Simulation summary

Br/Si(100)-(2×1) (1 ML, one Br per dimer atom), O atom (in Cl2MoO2; bonded to Mo) of reacted MoO2Cl2 (turned into BrCl2MoO2 (with Br from the slab, on Si)), coverage 0.85 per nm²
functional: r2SCAN ΔSCF on r2SCAN+rVV10 geometries
remark: not checked against measurements; other products may be lower
initial-state term of ΔEB(O 1s) relative to O attached to Mo in MoO2Cl2 gas: 0.64 eV

hafnium dioxide [No. 29], C_{O}-C_{O} complex, charge +4, at a 4-fold site of O, C1 symmetry, local vibrational mode: the 4th highest of 4
functional: r2SCAN
remark: may lie within the host's longitudinal optical band
fraction of the mode's kinetic energy on the other of the two defect C atoms: 0.47
fractional contribution to the mode's kinetic energy from the larger contributor of 2 oxygen atoms 1.37 Å from the defect's carbon: 0.15
proportion of the vibrational mode's kinetic energy carried by an O neighbour 1.37 Å away from the C of the defect (lesser share of 2 such neighbours): 0.11
fractional contribution of one of the defect's two carbon atoms to the kinetic energy of the mode: 0.10